N12-SX predicts that Pb2CdSnSe2S2 (space group Pm, monoclinic) has a calculated band gap of 0.0 eV.

DFT-HSE06 gives Au3Bi3Te5Se (space group Cm, monoclinic) (remark: doubtful: the cells may differ in a second way, such as a distortion that only some of them made, so their differences needn't come from the stated change) a calculated band gap of 0.5 eV.